DFT results

## a-In–Ga–Zn–O with cation ratio In:Ga:Zn = 2:1:1, In atom (bonded to 5 O; to 6 O without the defect; 2.24 Å from the defect) at an O vacancy (charge 0; the missing O was bonded to 2 In and 1 Ga; nearest metals Ga at 1.6 Å, In at 1.7 Å, In at 2.2 Å, Zn at 3.8 Å and In at 3.9 Å)
LAK on r²SCAN geometries results
remark: such values missed their lab check, which had only other elements; a learned potential made the glass
¹¹⁵In quadrupolar coupling constant C_Q: 204 MHz

## surface reaction N2H4* + F* ⟶ NH2NH* + HF* on the Mo(110) slab
harmonic transition-state theory on optB88-vdW//rev-vdW-DF2 results
remark: the same calculation in rev-vdW-DF2 missed its lab check on barriers; a lower minimum lies just before the saddle
log10(kf/s⁻¹) at 200 °C, per site at unit coverages: 4.8
log10(kf/s⁻¹) at 300 °C, per site at unit coverages: 6.1
log10(kf/s⁻¹) at 400 °C, per site at unit coverages: 7.0

## iridium thermal ALD on the Ir(211) surface by alternating Ir(acac)(CO)2 and H2O pulses, doses: 10 Pa for 2 s then 100 Pa for 10 s, with 5 s purges, acac: acetylacetonate
a mean-field microkinetic model on r²SCAN+rVV10//rev-vdW-DF2 (worse than guessing on published processes) results
remark: this model missed its lab check; every site acts as a step edge in the model; the precursor already loosens a ligand as it lands; the model has no sink for the precursor's carbon, so any that stays limits growth; no growth of Ir, with solid C favoured; that may be false, as this functional puts deposition too far uphill
net GPC (Ir, 100 °C): 0.00 atoms/nm²

## Ta (Im-3m), free-standing 0.5 nm thick (100) film, 3 atomic layers
PBEsol on rescaled r²SCAN geometries results
Fermi-level DOS per atom: 0.811 states/(eV atom)

## (001)Si/HfSiO4 structure, O atom (bonded to 2 Si at 1.70 to 1.72 Å and 1 Hf at 2.47 Å; 0.2 Å into the amorphous HfSiO4 from the interface) in a stack
r²SCAN ΔSCF on HSE06 geometries results
remark: atoms' shifts narrowly missed their lab check; one small model of the interface
ΔBE(O 1s) vs. the amorphous HfSiO4 interior mean: 0.68 eV

## β-Si3N4(0001) surface with 6.0 NH2 groups and 6.0 NH groups per nm², etch step (*N)2(*NH)Si(CF3) + HF(g) → (*N)2SiF(CF3) + *NH2 (HF breaking the Si-N back bond (to *NH)), 1.50 nm² surface cell
r²SCAN+rVV10 results
remark: charges from the smooth valence density
total Bader charge of the gas-derived atoms in the adsorbed product state: -0.34 e

## Rh2Si (Pnma, No. 62), Rh vacancy (VRh), Rh site, Wyckoff 4c, nearest neighbor Si, dNN = 2.47 Å
RPBE + defect scattering theory results
remark: not checked against measurements
average residual resistivity per at.% over crystal directions, dilute limit: 33.8 μΩ cm per at.%

## bare Cu(111), tetrakis(dimethylamido)molybdenum adsorbed, 0.88 nm² cell
transition-state theory on optB88-vdW//r²SCAN+rVV10 results
remark: not checked against measurements; crowded by its periodic images
Ea(molecular desorption, 250 °C) in the Arrhenius rate law: 1.32 eV
log10 of the rate coefficient for molecular desorption in s⁻¹ at 150 °C: 5.9
log10 of the rate coefficient for molecular desorption in s⁻¹ at 250 °C: 8.9
log10 of the rate coefficient for molecular desorption in s⁻¹ at 350 °C: 10.9
log10 of the rate coefficient for molecular desorption in s⁻¹ at 450 °C: 12.4

## TiN(111) covered by a complete O layer continuing the N sublattice, with H on one third of the O atoms, reaction O-H* + Mo(cht)(CO)3 → O-Mo(CO)3(cht·H)* (Mo(cht)(CO)3 = tricarbonyl(cycloheptatriene)molybdenum), 0.93 nm² supercell
optB88-vdW//r²SCAN+rVV10 results
remark: not checked against measurements; a structure isn't fully relaxed
E(adsorbed products) − E(separated reactants), with the surface annealed: -0.74 eV

## atomic H adsorbed on Al/Ni-terminated NiAl(110) precovered with 6.4 Al(CH3) per nm², surface cell area 0.94 nm²
rev-vdW-DF2 results
sum of net atomic Bader charges over the adsorbate: -0.34 e
ΔΦ (after minus before adsorption): -0.01 eV
highest harmonic wavenumber of the adsorbate: 1125 cm⁻¹

## amorphous SiO2 with 4.1 OH per nm², etch step (*O)2SiF(OH) + HF(g) + HF(g) → (*O)SiF2(OH) + *OH + HF(g) (HF breaking the Si-O back bond, with a second HF as the proton's relay), at a site where one Si atom starts bonded to F at 1.59, O at 1.59, O at 1.61, O at 1.63 Å, 1.45 nm² cell
ωB97M-V//r²SCAN+rVV10 with a CCSD(T) cluster correction results
remark: r2SCAN+rVV10 missed its lab check on barriers; one patch of a glass that a learned potential made; one site of one small amorphous model; the reference surface relaxed to a lower form; the surface is metastable, as it has a lower form
activation energy from the adsorbed state: 1.08 eV
transition-state energy relative to the separated reactants: 0.02 eV
reverse barrier from the adsorbed products: 0.93 eV

## dissociation of adsorbed SiF3I into SiF3* and I* on Si-terminated C54 TiSi2(111)
harmonic transition-state theory on RPBE//rev-vdW-DF2 results
remark: the reactant is unbound in this method, so this means little
log10 of the rate constant of the forward reaction in s⁻¹ at 200 °C: 7.5
log10 of the rate constant of the forward reaction in s⁻¹ at 300 °C: 8.4
log10 of the rate constant of the forward reaction in s⁻¹ at 400 °C: 9.0